DFT results

| Crystal | Space group | Case | Theory | Remark | Result |
|---|---|---|---|---|---|
| HfZrNb2N4 | P2/m | (001)-plane biaxial strain: +1.6%, cell clamped out of plane | GGA-PBE | - | density of states within about 0.2 eV of the Fermi energy 0.357 states/eV per atom |
| GaGe3 | Fm-3m | - | GGA-PBE | - | formation energy 0.27 eV atom⁻¹ |
| Cs4RhCuC4 | P-3m1 | (11-20) plane strained biaxially by +4.5% | PET-OMat-S (machine-learned potential) | - | mean atomic volume 30.9 Å^3/atom |
| LiAgCl2 | R-3m | -1.6% [1-100] uniaxial strain | optB88-vdW | - | calculated direct gap Eg,dir 3.071 eV |
| paraelectric LN | - | - | SevenNet-l3i5 (machine-learned potential) | - | elastic modulus C44 87.48 GPa |
| Co7Sn4 | P-6m2 | - | PET-OMat-S (machine-learned potential) | - | bulk modulus K 130 GPa |
| NbV3C4 | Pm-3m | - | GGA-PBE | - | formation energy -0.47 eV atom⁻¹ |
| ScBO3 | Pmmn | - | GGA-PBE | - | hole eff. mass (directional harmonic avg.) 1.639 m_e |
| InN | P-6m2 | - | PW91 | - | density of states within about 0.2 eV of the Fermi energy 0.183 states/eV per atom; average electron speed at the Fermi level 3.995 10⁵ m/s; total energy per atom referenced to the wurtzite (B4) structure 576.5 meV atom⁻¹ |
| YAlO3 | C2/m | - | MACE-MPA-0+D3(BJ) (machine-learned potential) | - | lowest optical phonon frequency at Γ (imaginary shown as negative) -104.1 cm⁻¹ |
| dizirconium carbide | R-3m | constrained to the Ti2C lattice | GGA-PBEsol | without LO-TO splitting | maximum zone-center phonon frequency (no LO-TO splitting) 697 cm⁻¹ |
| Sc2TaNbO8 | I-4 | - | rev-vdW-DF2 | - | calculated band gap 3.36 eV |